[PBEsol] monoclinic AlVNb2O8 (Cm, no. 8), in the ferromagnetic phase: calculated E_g = 0.00 eV